## Cd$_2$SSe, sheet
GGA-PBEsol results
average nearest-neighbor distance: 2.663 Å
height difference Δz between the highest and lowest atoms: 3.128 Å
cell length a: 3.790 Å
average Cd-site bond length (first coordination sphere): 2.705 Å

## hexagonal TiMoSe$_2$Te$_2$ [P-6m2]
LDA results
average DOS within approximately ±0.2 eV of the Fermi level: 0.520 states/eV per atom